First-principles data

[HISS] Ge_2Si≡Ge• near SiO2 on relaxed Si0.25Ge0.75(001), 0.5 Å into the Si0.25Ge0.75 from interface 2, total charge 0, reaction: Ge• + HF → Ge-F + H (remark: one path at one site in one model; not checked against measurements): reaction energy (final less initial state) = 1.44 eV
[r2SCAN ΔSCF on r2SCAN+rVV10 geometries] adsorbate-free cubic-phase TaN(100) with structural distortion, C atom (bonded to 2 H and 2 C; 2.7 Å above the adsorbate-free surface's top heavy atom) of intact adsorbed BuSH, coverage 0.65 × 10¹⁴ cm⁻² (remark: not checked against measurements; the thin slab distorts; the surface is metastable, as it has a lower form; the slab is probably too thin, so it may be 0.4 eV off; the hole is probably overscreened in this small cell): core-level C 1s binding-energy shift (relative to C bonded to 2 H and 2 C in gaseous BuSH, 1.52 and 1.53 Å from its heavy neighbours, after adding the adsorbate-free surface's work function) = -1.24 eV, final-state (screening) part of the C 1s shift (relative to C bonded to 2 H and 2 C in gaseous BuSH, 1.52 and 1.53 Å from its heavy neighbours, after adding the adsorbate-free surface's work function) = -2.38 eV
[DFT-r2SCAN] amorphous In-Zn-O with In:Zn = 1:2, Zn atom (bonded to 5 O; 2.30 Å from the defect) at an O vacancy (charge +2; the missing O was bonded to 2 In and 2 Zn; nearest metals Zn at 2.3 Å, Zn at 2.3 Å, In at 2.7 Å, In at 3.0 Å and Zn at 3.0 Å) (remark: such values missed their lab check; a learned potential made the glass): quadrupole coupling C_Q of ⁶⁷Zn = 20.7 MHz, field-gradient asymmetry η = 0.17
[HSE06 on r2SCAN geometries] non-crystalline In–Ga–Zn oxide with [In]:[Ga]:[Zn] = 2:1:3, O atom (bonded to 1 In, 1 Ga and 1 Zn; to 2 In, 1 Ga and 1 Zn without the defect; 2.39 Å from the defect) at an O vacancy (charge +2; the missing O was bonded to 2 In and 1 Zn; nearest metals Zn at 2.3 Å, In at 2.3 Å, In at 2.8 Å, In at 3.1 Å and In at 3.2 Å) (remark: such values missed their lab check; a learned potential made the glass): quadrupole coupling C_Q of ¹⁷O = 4.95 MHz
[transition-state theory on RPBE//r2SCAN+rVV10] Ge(110)-Cl surface, reaction GeCl2(g) + Cl* → GeCl3* (insertion in a surface bond) at a surface Ge atom, A = 1.36 nm² per surface cell (remark: not checked against measurements; includes the strain of a crowded layer): log10 of the rate of crossing the barrier in s⁻¹ (from the gas at 1 Torr, per free site, 300 °C) = -16.4, log10 of the rate of crossing the barrier in s⁻¹ (from the gas at 1 Torr, per free site, 400 °C) = -13.9, log10 of the rate of crossing the barrier in s⁻¹ (from the gas at 1 Torr, per free site, 500 °C) = -12.0
[DFT-HSE06] an O vacancy with added F near the interface of amorphous HfO2 on amorphous SiO2, 5.5 Å into the amorphous SiO2 from interface 1 (remark: one site in one model): net spin moment (charge state 0) = 1 μB, length of the F atom's shortest bond, to Si (charge state 0) = 1.596 Å, intrinsic atomic orbital (IAO) charge of the F atom (charge state 0) = -0.52 e, largest Hirshfeld spin of one atom, on Si (charge state 0) = 0.50 μB
[RPBE] single Ge adatom on the Al(100) surface (remark: the same calculation in r2SCAN+rVV10 missed its lab check on barriers): hopping diffusion barrier in the easiest direction = 0.725 eV
[LAK on r2SCAN geometries] InGaZnO4:As (R3m, 11.1% substitution on the Zn site, [As] = 1.4×10²¹ cm⁻³), crystal whose Ga and Zn sit in distinct layers, charge-neutral dopants in a periodic supercell, lattice of the undoped host from r2SCAN, local symmetry 1, spin-orbit omitted (remark: not checked against measurements; another form is close in energy, and other methods may prefer it): Fermi level above the conduction band edge = 1.075 eV
[PBE0-D3(BJ)//ωB97X-D3(BJ)] Hf(CH3O)4 + HI → Hf(CH3O)3I + CH3OH (gas-phase protonolysis) (remark: the same calculation in ωB97M-V missed its lab check on activation energies): activation enthalpy at 298 K (from separated reactants, singlet path) = -19.3 kJ/mol
[DFT-HSE06] wz-ZnO with Sn and compensating vacancies on 2.08% and 2.08% of the cation lattice sites, respectively, unstressed single-domain crystal, disorder represented by a single Zn46SnO48 quasirandom cell (remark: the same calculation in r2SCAN+rVV10 missed its lab check): piezoelectric constant d33 = 11.8 pm/V, piezoelectric constant d31 = -5.1 pm/V, piezoelectric constant d15 = -9.6 pm/V, piezoelectric constant d33,f of a clamped film (along c) = 6.71 pm/V
[r2SCAN + transition-state theory] interstitial molecular H2 in amorphous InGaZnO4 quenched at 3 K/ps, mean of void-adjacent sites (remark: a learned potential made the glass; not checked against measurements): log10 of the lowest-barrier hop's rate per second (charge 0, H2 moves to another place, at 100 °C) = -0.1
[transition-state theory on HSE06-D3(BJ)//r2SCAN+rVV10 with a ωB97M-V cluster correction] Cl-terminated Si(001)-(2×1), reaction P(SiH3)3(g) + Cl* → P(SiH3)2* + SiH3Cl(g) (exchange with a surface group; the two bonds swap partners) at a surface Si atom, in-plane supercell area of 2.36 nm² (remark: not checked against measurements): log10 of the rate of crossing the barrier in s⁻¹ (from the gas at 1 Torr, per free site, 400 °C) = -9.1, log10 of the rate of crossing the barrier in s⁻¹ (from the gas at 1 Torr, per free site, 600 °C) = -7.2, log10 of the rate of crossing the barrier in s⁻¹ (from the gas at 1 Torr, per free site, 800 °C) = -6.0, log10 of the rate of crossing the barrier in s⁻¹ (from the gas at 1 Torr, per free site, 1000 °C) = -5.2, log10 of the rate constant of crossing the barrier in s⁻¹ (from the adsorbed state, 400 °C) = -0.8, log10 of the rate constant of crossing the barrier in s⁻¹ (from the adsorbed state, 600 °C) = 1.5
[DD-PBE0 on HSE06 geometries] cubic Y2O3, pair made of substitutional N on the O site and substitutional Al on the Y site, charge +2, spin 1/2, on the Y site with 6 O at a mean 2.28 Å, about C1 symmetry, nucleus: Y with 6 O at 2.19 to 2.44 Å, 3.35 Å from the atom with the most spin: net spin on the atom (in its Voronoi cell) = 0.006 electrons
[DD-r2SCAN] wurtzite AlN, native N interstitial, spin magnetic moments of 2 and 1 μB in charge states +1 and 0, respectively (remark: such values missed their lab check): relaxation energy (charge +1, from the geometry of charge 0) = 1.40 eV, Huang Rhys factor (charge +1, from the geometry of charge 0) = 28, effective phonon energy (charge +1, along the +1/0 configuration coordinate) = 47 meV, relaxation energy (charge 0, from the geometry of charge +1) = 1.26 eV, Huang Rhys factor (charge 0, from the geometry of charge +1) = 21, effective phonon energy (charge 0, along the +1/0 configuration coordinate) = 54 meV
[r2SCAN ΔSCF on r2SCAN+rVV10 geometries] HfO2(-111) (monoclinic, hydroxylated, 2.3 terminal OH nm⁻² + 2.3 bridging OH nm⁻²), C atom (in C10H24N3W; bonded to 3 H and C; 2.3 Å above the adsorbate-free surface's top heavy atom; one of 3 alike) of the adsorbed product of the step O-H* + W(NtBu)2(NMe2)2 → O-W(NtBu)2(NMe2)* + HNMe2, coverage 0.76 × 10¹⁴ cm⁻² (remark: not checked against measurements; the product may have lower forms): core-level C 1s binding-energy shift (relative to C bonded to 3 H and C in gaseous W(NtBu)2(NMe2)2) = -0.54 eV, initial-state part of the C 1s shift (relative to C bonded to 3 H and C in gaseous W(NtBu)2(NMe2)2) = 0.35 eV, final-state (screening) part of the C 1s shift (relative to C bonded to 3 H and C in gaseous W(NtBu)2(NMe2)2) = -0.89 eV
[LAK on r2SCAN geometries] non-crystalline In–Ga–Zn oxide with [In]:[Ga]:[Zn] = 1:4:1, O atom (bonded to 3 In and 1 Ga; 3.62 Å from the defect) at an O vacancy (charge 0; the missing O was bonded to 1 In, 2 Ga and 1 Zn; nearest metals Ga at 1.5 Å, Zn at 1.8 Å, In at 2.3 Å, Ga at 2.8 Å and Zn at 3.1 Å) (remark: such values missed their lab check; a learned potential made the glass): quadrupole coupling C_Q of ¹⁷O = 3.16 MHz
[r2SCAN+rVV10 on rev-vdW-DF2 geometries] pristine Ta(110), ordered monolayer of the alcohol C10H5F17O (R-OH → RO* + ½ H2, R = 1H,1H,2H,2H-perfluorodecyl), packing density 3.26 molecules/nm², 1 per supercell (remark: not checked against measurements): reaction energy per molecule (from the uncoated surface and the gas, negative if favourable) = -3.34 eV, work function of the uncoated surface = 5.00 eV
[r2SCAN+rVV10] monoclinic (P21/c) Hf0.5Zr0.5O2 with Ba on 3.12% of the cation sites and W on 3.12% of the cation sites, stress-free, one quasi-random Hf15Zr15BaWO64 cell: mean Born effective charge of Ba = 2.89 e, mean Born effective charge of Hf = 5.22 e, mean Born effective charge of Zr = 5.28 e, mean Born effective charge of W = 6.81 e, mean Born effective charge of O = -2.61 e
[B2GP-PLYP-D3(BJ)//ωB97X-D3(BJ)] gas-phase dissociation SeCl(OtBu) → Se(OtBu) + Cl (remark: not checked against measurements): bond dissociation energy at 0 K = 2.56 eV
[DFT-HSE06] Al2O3 on GaN(0001), N atom (bonded to 2 N at 1.45 Å with an angle of 119°; 0.7 Å from the defect's centre; 3.5 Å into the GaN from the interface at the Ga face (0001) of GaN) at a Ga vacancy (charge +2; spin moment 1 μB; 3.4 Å into the GaN from the interface at the Ga face (0001) of GaN) in a stack (remark: one small model of the interface; the glass has partly ordered; includes a wider rearrangement of the stack; atoms move off their sites): intrinsic-atomic-orbital (IAO) charge of N (ground state) = -0.06 e
[r2SCAN+rVV10] Si0.5Ge0.5(100)-(2×1) with one F per dimer atom, etch step (*Ge)(*Si)(*SiF)GeF + F(g) → (*Ge)(*Si)GeF2 + *SiF• (F• breaking the Ge-Si dimer bond, from the Ge side), at a site where one Ge atom starts bonded to F at 1.74, Si at 2.40, Si at 2.47, Ge at 2.44 Å, 1.22 nm² cell (remark: one random arrangement of the alloy): zero-point correction to the reaction energy (from the separated reactants to the product) = 0.04 eV
[PW6B95-D3(BJ)//ωB97X-D3(BJ)] gas-phase exchange SiH(N(CH3)2)3 + SiH2Cl2 = SiHCl(N(CH3)2)2 + SiH2ClN(CH3)2 (remark: not checked against measurements; part of the path wasn't followed, so the barrier may be higher): activation enthalpy at 298 K (from separated reactants, singlet path) = 33.4 kJ/mol
[harmonic transition-state theory on rev-vdW-DF2] reaction HfNCl* + H* → HfN* + HCl* on Hf/N-terminated HfN(100) (remark: this method missed its lab check on barriers; freeing the products takes more than this barrier; the path's real top is probably higher; only an estimate, as no saddle converged; a reactant or product has no intact minimum): log10 of the forward rate constant in s⁻¹ (200 °C, per site at unit coverages) = -17.0, log10 of the forward rate constant in s⁻¹ (300 °C, per site at unit coverages) = -11.5, log10 of the forward rate constant in s⁻¹ (400 °C, per site at unit coverages) = -7.7
[r2SCAN+rVV10 on rescaled r2SCAN geometries] ZrN (Fm-3m), P trapped at a vacancy of Zr (remark: not checked against measurements): log10 of the vacancies per host atom needed to trap half of the P (100 °C) = -37.7, log10 of the vacancies per host atom needed to trap half of the P (400 °C) = -21.2, log10 of the vacancies per host atom needed to trap half of the P (800 °C) = -13.5